Calculated properties

Task: estimate the DD-PBE0 on HSE06 geometries result for a pair made of substitutional N on the O site and an In vacancy in c-In2O3 (charge +1, spin 1/2, on the In site with 6 O at a mean 2.19 Å, about C1 symmetry, nucleus: In with 5 O at 2.08 to 2.22 Å, 3.43 Å from the atom with the most spin) (remark: this charge is never the stable one).
Answer: Voronoi spin population of the atom 0.002 electrons